Simulation summary

Crystal  Space group  Method  Remark  Magnetization M [μB per atom]
NaPtB  P-6m2  r2SCAN  -  0.00
Y3Sc6Tl2PbC3  P-3m1  r2SCAN  -  0.00
TiNb4MoSn2  P-4m2  r2SCAN  -  0.00
PoSe2  R-3m  r2SCAN+rVV10  -  0.00
BaMgZnSn2  P4/nmm  r2SCAN+rVV10  -  0.00
rucklidgeite (PbBi2Te4)  -  optB86b-vdW  -  0.00
Na3Cu3P2  R-3m  r2SCAN  -  0.00
SrCu2Si2  I4/mmm  r2SCAN  -  0.00
Hf4SbTe3  P-6m2  LDA  -  0.00
KCdSb  P6_3/mmc  r2SCAN+rVV10  -  0.00
Tl2I4O3  P-1  r2SCAN+rVV10  -  0.00
LiBaHS  P4/nmm  r2SCAN  -  0.00
Ca2NiCu3Si4  P-4m2  r2SCAN  -  0.00
PbZn2S3  Pmn2_1  r2SCAN+rVV10  -  0.00
PrPd2Hg4Tl3  I-4m2  r2SCAN+rVV10  4f moments left out  0.00
lautite (CuAsS)  Pnma  r2SCAN+rVV10  -  0.00
Ag2CdTeI2  Pmn2_1  r2SCAN+rVV10  -  0.00
GeSiO4  I-4  PBEsol  -  0.00
CaGeSiO5  C2/c  HSE06  -  0.00
BaSrPt  Pnma  r2SCAN  -  0.00
La2Ir3Al  R-3m  r2SCAN  -  0.00
LiTlC4  Immm  r2SCAN+rVV10  -  0.00
Li2ThCl6  P-31m  r2SCAN+rVV10  -  0.00
Bi2ZnTiO6  I4mm  r2SCAN  -  0.00